Calculated properties

According to PBEsol on HSE06 bands + spin-orbit coupling, InAlSb₂ in P4̄m2 (pressurized to 3 GPa) has a spherically averaged electron mobility μn (300 K) of 640.3 cm² V⁻¹ s⁻¹, an ab-plane electron mobility μe at T = 300 K of 534.4 cm² V⁻¹ s⁻¹, an electron mobility along the c axis at 300 K of 852.1 cm² V⁻¹ s⁻¹, a p-type carrier mobility at 300 K (orientational average) of 835.8 cm² V⁻¹ s⁻¹, a μh (⊥ c, 300 K) of 912.7 cm² V⁻¹ s⁻¹ and a c-axis hole mobility at 300 K of 681.9 cm² V⁻¹ s⁻¹. In the lab, Al0.5In0.5Sb (alloy, F-43m) at ambient pressure shows a hole mobility of 80 cm²/(V s) (298 K). In the lab, In0.5Al0.5Sb (alloy, F-43m) shows a hole mobility of 80 cm²/(V s) (298 K, p-type).